Calculated properties

Compound  Space group  Theory  D$_{calc}$ [g/cc]  Decomposition energy ΔE$_d$ (compound minus competing phases) [meV/atom]  Cohesive energy [eV atom⁻¹]
VW$_2$S$_4$Cl$_2$  P-3m1  r2SCAN+rVV10  6.10  42  5.23